With HSE06 (relaxed in HSE06), we obtain for interstitial H in amorphous Ga-Sn-Zn-O with an Ga:Sn:Zn atomic ratio of 1:2:4 (Fermi level at the conduction band minimum (CBM), statistics over 11 possible electron trap sites) (remark: a learned potential made the glass; not checked against measurements) a share of sites whose stable charge is +1 of 91 % and a share of sites whose stable charge is -1 of 9 %. With HISS, we obtain for an O vacancy holding one H in amorphous In-Si oxide (In:Si = 14:1) (Fermi level at the conduction band minimum (CBM), statistics over 9 possible electron trap sites) (remark: a learned potential made the glass; not checked against measurements) a share of sites whose stable charge is +1 of 100 %.